Computed values

compound; symmetry; system; theory; remark; result
orthorhombic Cu3Sn; Pmmn, No. 59; D0a with b < c < a, tensile loading in the [001] direction, remaining five stress components at zero; RPBE; -; "true axial stress σt under 11.2% tensile strain 4.29 GPa; true axial stress σt under 11.9% tensile strain 4.34 GPa; true axial stress σt under 12.5% tensile strain 4.46 GPa; true axial stress σt under 15% tensile strain 4.78 GPa; true axial stress σt under 17.5% tensile strain 4.64 GPa"
monoclinic HfO2(010) between W(110) electrodes with 5.6 more O per nm²; -; "O atom (bonded to 1 W at 1.96 Å and 2 Hf at 2.04 to 2.36 Å; 2.4 Å from the defect's centre; 2.2 Å into the monoclinic HfO2(010) from the electrode's outer plane) at interstitial O (1.3 Å outside the electrode's outer plane) in a stack"; r2SCAN ΔSCF; "atoms' shifts narrowly missed their lab check; one small model of the interface; the shift's zero is unsure by a few tenths of an eV"; O 1s binding energy shift referenced to the average in defect-free monoclinic HfO2(010) at 3–5.5 Å from the metal -1.04 eV
3C-GaP; -; Ta on the Ga site, charge 0, spin 1, about Td symmetry, nucleus: Ta with 4 P at 2.42 to 2.43 Å, part of the defect and with the most spin; PBEsol on HSE06 geometries; -; local spin population from Voronoi analysis 1.190 electrons
interstitial O near the interface of HfO2/SiO2 on Si(001) (model 2); -; 3.2 Å into the amorphous HfO2 from interface 3, the second interface of SiO2 with HfO2, bonded to 1 Hf + 1 Si at charge -2; TASK; "one site in one model; shallow levels aren't counted; includes a wider rearrangement of the stack; the defect moves or rebonds away from this site"; charge state stable for all Fermi levels in the Si band gap -2 e